DFT results

Within DFT-r2SCAN, CsKTl₂Se₄ (No. 97) (ordered I422 structure with 33% unlike-atom pairs) is found to have a calculated band-gap energy of 1.4 eV.
Within PET-MAD-S 1.6 (machine-learned potential), Na₉NTe₃ (No. 221) is found to have a ΔEf of -0.7 eV per atom.
Mg₂PtPd₃ (No. 65) ((001) in-plane biaxial strain of +2.25%) was studied in mBEEF, where its calculated band-gap energy equals 0.0 eV.
Within N12, VMoF₆ (No. 139) is found to have a magnetization M of 0.6 μB per atom.
Hf2MnIn (P4/mmm) was studied in vdW-DF2, where its ΔEf equals -0.1 eV per atom.
Mo₃TiSe₄Te₄ (No. 6) was studied in DFT-HSE06, where its D(E) averaged from about 0.4 eV below to about 0.4 eV above EF equals 0.188 states/eV per atom.
Mg2Pt4B (Cmmm) was studied in DFT-PBEsol, where its D(E) averaged from about 0.2 eV below to about 0.2 eV above EF equals 0.300 states/eV per atom.
C₇Si₅ (No. 6) was studied in DFT (LDA), where its D(E) averaged from about 0.4 eV below to about 0.4 eV above EF equals 0.153 states/eV per atom.
Rh₂NiAl₄ (No. 166) was studied in DFT-HSE06, where its calculated band-gap energy equals 0.0 eV.
Within DFT-PBEsol, MnNi₅Al (No. 123) (remark: not the ground state) is found to have a ΔEf of -0.1 eV per atom.
Within DFT-r2SCAN, SnSi₄ (No. 119) ((001) in-plane biaxial strain of +2%, no out-of-plane cell relaxation) is found to have a strain-induced change in total energy of 10.39 meV per atom and an average in-plane normal stress (+ tensile, − compressive) of 3.513 GPa.
Fe2TeS6 (P42/mnm) (at 10 GPa) was studied in rSCAN, where its magnetization M equals 0.4 μB per atom.